Simulation summary

When decomposition of surface-bound Mo(CO) to Mo* and CO* on Si-terminated tetragonal MoSi₂ (112) is calculated with r2SCAN+rVV10//rev-vdW-DF2 (remark: the same calculation in rev-vdW-DF2 missed its lab check; the top lies below the separated reactants or products), the Ea from the adsorbed reactant is 1.27 eV.
When the reaction Mo((CH3)3CN)2(C2H5)Cl* → Mo((CH3)3CN)2Cl* + C2H5* on Mo(110) is calculated with optB88-vdW//rev-vdW-DF2 (remark: the same calculation in rev-vdW-DF2 missed its lab check; a bond is so stretched that an adsorbate may be little more than its pieces; an earlier saddle may be higher), the Ea from the adsorbed reactant is 0.25 eV.
We ran rev-vdW-DF2 on Al(N(CH₃)₂)Cl* and Cl* formation from Al(N(CH₃)₂)Cl₂* on the IrAl(110) surface terminated by aluminum and iridium (remark: this method missed its lab check) and found that its Ea from the adsorbed reactant is 0.29 eV and its transition-state level on the energy profile, with the gas-phase reactant as zero is -2.27 eV.
When the surface reaction CH₂NH₂_ads → CHNH₂_ads + H_ads on single-crystal Ru(10-11) is calculated with RPBE//rev-vdW-DF2, the Ea from the adsorbed reactant is 0.36 eV.
We ran RPBE//rev-vdW-DF2 on SiHI₂_ad → SiHI_ad + I_ad on PtSi (011) (Si-terminated, axes b < a < c) (remark: the saddle has no imaginary mode on a rigid slab) and found that its Ea from the adsorbed reactant is 0.57 eV.
When the reaction CH3C(CH)CH3* → CH3C(C)CH3* + H* on Al/Co-terminated CoAl(110) is calculated with RPBE//rev-vdW-DF2 (remark: the top lies below the separated reactants or products), the Ea from the adsorbed reactant is -0.04 eV.
When the reaction Rh(CH2CCH2)* → Rh* + CH2CCH2* on Si-terminated MnP-type RhSi(011) (axes b < a < c) is calculated with r2SCAN+rVV10//rev-vdW-DF2 (remark: the same calculation in rev-vdW-DF2 missed its lab check; a much lower path may exist), the Ea from the adsorbed reactant is 1.28 eV.
When SiH₃SiH₂SiH₂(a) → SiH₃SiH₂(a) + SiH₂(a) at the Si-terminated TaSi₂(10-12) surface is calculated with rev-vdW-DF2 (remark: this method missed its lab check), the Ea from the adsorbed reactant is 0.55 eV.
When fluorine transfer from adsorbed Ta(NH₃)F₂ to the N-terminated ε-TaN(10-11) surface to form adsorbed Ta(NH₃)F is calculated with optB88-vdW//rev-vdW-DF2 (remark: the same calculation in rev-vdW-DF2 missed its lab check), the Ea from the adsorbed reactant is 0.90 eV.
We ran rev-vdW-DF2 on the reaction MoCp2* → Mo(Cp)* + (Cp)* on Si-terminated Mo3Si(110) (remark: this method missed its lab check) and found that its Ea from the adsorbed reactant is 0.24 eV.
We ran RPBE//rev-vdW-DF2 on the reaction NH2N* → NH2* + N* on Rh(111) and found that its Ea from the adsorbed reactant is 0.87 eV.
We ran RPBE//rev-vdW-DF2 on breakdown of CCHCHCC already adsorbed on Al/Ni-terminated NiAl(110) into CHCC* and CHC* and found that its Ea from the adsorbed reactant is 1.76 eV.
We ran RPBE//rev-vdW-DF2 on the reaction Al(C2H5)I* → Al(C2H5)* + I* on Al-terminated Al3Ta(110) (remark: the saddle has no imaginary mode on a rigid slab) and found that its Ea from the adsorbed reactant is 0.22 eV.
When the reaction Co(tmeda)* → Co(CH3N(CH2)CH2CH2N(CH3)CH3)* + H* on Si-terminated CoSi2(111) (tmeda: tetramethylethylenediamine) is calculated with optB88-vdW//rev-vdW-DF2 (remark: the same calculation in rev-vdW-DF2 missed its lab check), the Ea from the adsorbed reactant is 1.27 eV.
When the reaction SiHOC(CH3)(CHC(CH3)(O))* → acac* + SiH* on Ni(111) (acac: acetylacetonate) is calculated with optB88-vdW//rev-vdW-DF2 (remark: the same calculation in rev-vdW-DF2 missed its lab check), the Ea from the adsorbed reactant is 0.70 eV.
When the reaction Sc(C2H5)Cp2* → ScCp2* + C2H5* on Al/Sc-terminated Al3Sc(111) is calculated with optB88-vdW//rev-vdW-DF2 (remark: the same calculation in rev-vdW-DF2 missed its lab check; the saddle has no imaginary mode on a rigid slab), the Ea from the adsorbed reactant is 0.02 eV.